Crystal & Space group & Functional & Computed minimum vertical gap between the valence and conduction bands [eV] \\
\hline
Zr(TeO3)2 & P41212 & hybrid DFT (HSE06) & 4.66 \\
AgSi₂P₃ & Cc & hybrid DFT (HSE06) & 0.88 \\